Simulation summary

crystal; symmetry; case; theory; remark; result; experiment
TlAgS (thallium silver sulfide); Pnma; -; HSE06; -; "Nv*K* for holes (HSE06) 3.0; smallest principal hole effective mass (HSE06) 0.54 m₀; maximum effective mass of holes over all directions with the HSE06 hybrid functional 1.09 m₀; smallest HSE06 direct gap between the top two valence bands near the band edge 0.13 eV; assured hole Fermi surface complexity factor (HSE06) 2.7; assured DOS mass md* for holes from HSE06 1.42 m₀"; -
GeSiTe3; P-31m; -; r2SCAN; -; total magnetic moment per atom 0.0 μB per atom; -
GeSi3Ti2; C2221; -; r2SCAN; -; ΔHf -0.5 eV per atom; -
Ti4MoC5 (titanium molybdenum carbide); I4/m; (001) facet, slab: large; learned potential, on a structure that it relaxed and DFT didn't; -; oxygen adsorption energy predicted by a machine-learning interatomic potential on a structure optimised by the potential rather than by DFT 0.339 eV; -
AlB2-type NbB2; P6/mmm; -; r2SCAN+rVV10; -; "elastic shear modulus 215 GPa; Young's modulus E 521 GPa"; Young's modulus 630 GPa
intermetallic CoNiAl2; P4/mmm; -; r2SCAN; -; "ρ_calc 6.16 g/cm3; energy above the convex hull of competing phases 6 meV per atom; E_coh 4.74 eV per atom; density of states at the Fermi energy 0.33 per eV per atom"; -
B8C31Cu8N32Rh; P1; -; r2SCAN; the magnetic order is undecided; total magnetic moment per atom 0.0 μB per atom; -
Cd3S2Te; Fdd2; -; r2SCAN+rVV10; -; "elastic shear modulus 15 GPa; Young's modulus E 42 GPa"; -